Computed values

Compound; System; Functional; Remark; Solution energy (taking up corundum and HF and giving off monoclinic HfO2 and H2O) [eV per Al]; Change in E_vac(dopant side) − E_vac(far side) due to doping [eV]
t-HfO₂ (101) slab in vacuum (P42/nmc, 6 cation layers); indexed on a 3.6 × 3.6 × 5.2 Å cell, bare, doped with 1 Al for Hf and 1 F for O per 45 Å² cell, dopants in the outermost cation layer; LDA on r2SCAN+rVV10 geometries; "not checked against measurements; the doped film is only metastable"; -0.829; 0.09